formula, symmetry, system, functional, result
monoclinic Hf3NiSi4, #6, -, DFT (r2SCAN), volume per atom 16.1 Å³ per atom
rhombohedral In2CS, #160, -, DFT-PBE, shear modulus (VRH average) 28.25 GPa; Hill Young's modulus EH 73.79 GPa; C11 123.4 GPa; C12 53.72 GPa; C13 28.59 GPa; C33 108.2 GPa
In2GaAlN4, R3m, "(11-20) surface, 8.3 Å film", DFT-PBEsol, electron affinity (EA) 4.58 eV
trigonal Hf2Zr2CN3 (11-20), #164, 7.9 Å film, DFT-PBEsol, γ_surf 3.04 J/m²